Calculated properties

Formula & System & Method & Remark & Result \\
\hline
clean (100) surface of TiN & reaction RuCpEt(CO)2 → Ru(C5H5)Et(CO)* + CO* (RuCpEt(CO)2 = dicarbonyl(cyclopentadienyl)(ethyl)ruthenium) at a full inhibitor layer of aniline (bound by aniline → C6H6N* + ½ H2; 4.5 per nm²), less one molecule per cell,, 1.78 nm² cell & optB88-vdW//r2SCAN+rVV10 & not checked against measurements; from a constrained structure, not a true saddle & saddle-point energy relative to the isolated reactants 1.12 eV; activation barrier relative to the adsorbed state 2.12 eV; ΔE‡ shift of the TS level by the inhibitor (inhibited − uninhibited, best site on each) 1.62 eV \\
amorphous SiO2 with 4.1 OH per nm² & reaction [C8H17O3P]H* + Ru(EtCp)2 → [C8H17O3P]Ru(EtCp)* + EtCpH (Ru(EtCp)2 = bis(ethylcyclopentadienyl)ruthenium) at a full inhibitor layer of octylphosphonic acid (bound by OctPO3H2 + OH* → PC8H18O3* + H2O; 4.1 per nm²), 1.45 nm² cell & ωB97M-V//r2SCAN+rVV10 & not checked against measurements; from a constrained structure, not a true saddle; one patch of a glass that a learned potential made; the slab has a lower form & saddle-point energy relative to the isolated reactants 5.25 eV; activation barrier relative to the adsorbed state 5.97 eV \\
Cu(111) (clean surface) & reaction CoCp(CO)2 → Co(C5H5)(CO)* + CO* (CoCp(CO)2 = dicarbonyl(cyclopentadienyl)cobalt) at a full inhibitor layer of butanethiol (bound by BuSH → C4H9S* + ½ H2; 6.1 per nm²), 1.48 nm² cell & optB88-vdW//r2SCAN+rVV10 & not checked against measurements; the inhibitors move aside, over an unknown barrier; the top may be a constrained point on the way into the layer & saddle-point energy relative to the isolated reactants 5.12 eV; ΔE‡ shift of the TS level by the inhibitor (inhibited − uninhibited, best site on each) 5.76 eV \\
wurtzite CoO(0001) with 5.7 bridging OH per nm² (a model of cobalt's native oxide) & reaction Ru(EtCp)2 → C14H17Ru* + H* (by C-H scission, and then H2O leaves to the gas; Ru(EtCp)2 = bis(ethylcyclopentadienyl)ruthenium) at a full inhibitor layer of (dimethylamino)trimethylsilane (bound by SiMe3(NMe2) + H* → SiC3H9* + C2H7N; 2.8 per nm²), 1.40 nm² cell & r2SCAN+rVV10 & not checked against measurements; from a constrained structure, not a true saddle; the highest top is that of the by-product's leaving; the true top may be higher & saddle-point energy relative to the isolated reactants 2.40 eV; activation barrier relative to the adsorbed state 3.00 eV; energy of an earlier top, at which the bonds change (relative to the separated reactants) 1.87 eV \\
Si0.5Ge0.5(100), with OH on each dimer's Si and H on its Ge, on alternate sides of the row & reaction O-[C3H9Si]* + HfCl4 → O-HfCl3* + [C3H9Si]Cl at a full inhibitor layer of (dimethylamino)trimethylsilane (bound by SiMe3(NMe2) + H* → SiC3H9* + C2H7N; 3.3 per nm²), less one molecule per cell,, 1.22 nm² cell & HSE06-D3(BJ)//r2SCAN+rVV10 & not checked against measurements; one random arrangement of the alloy & saddle-point energy relative to the isolated reactants 1.01 eV; activation barrier relative to the adsorbed state 2.28 eV; energy of the adsorbed products relative to the separated reactants 0.04 eV; reaction energy from the separated reactants to the separated products -0.12 eV \\
amorphous HfO$_{2}$ with 6.7×10¹⁴ OH/cm² & reaction [C6H6N]* + GaMe3 → Me* + [C6H6N]GaMe2 (GaMe3 = trimethylgallium) at a full inhibitor layer of aniline (bound by aniline + OH* → C6H6N* + H2O; 4.2 per nm²), less one molecule per cell,, 1.19 nm² cell & rev-vdW-DF2//r2SCAN+rVV10 & not checked against measurements; from a constrained structure, not a true saddle; one patch of a glass that a learned potential made; the products lie above the transition state & saddle-point energy relative to the isolated reactants 0.66 eV \\
W(110) (clean surface) & reaction [C2H5O]* + MoF6 → F* + [C2H5O]MoF5* at a full inhibitor layer of ethanol (bound by EtOH → C2H5O* + ½ H2; 6.7 per nm²), less one molecule per cell,, 1.48 nm² cell & r2SCAN+rVV10 & not checked against measurements; other bonds change too; the reference layer relaxed to a lower form; the top is only an upper limit; the top may be a constrained point on the way into the layer & saddle-point energy relative to the isolated reactants -1.32 eV \\
amorphous MoO$_{3}$ slab with a surface OH density of 4.1 per nm², modeling the native oxide on molybdenum & reaction [C5H5N]* + Ru(tmm)(CO)3 → [C5H5N]Ru(tmm)(CO)2* + CO (Ru(tmm)(CO)3 = tricarbonyl(trimethylenemethane)ruthenium) at a full inhibitor layer of pyridine (bound by pyridine → C5H4N* + H*; 2.0 per nm²), 1.46 nm² cell & rev-vdW-DF2//r2SCAN+rVV10 & not checked against measurements; a structure isn't fully relaxed; from a constrained structure, not a true saddle; one patch of a glass that a learned potential made & saddle-point energy relative to the isolated reactants 1.58 eV; activation barrier relative to the adsorbed state 2.33 eV \\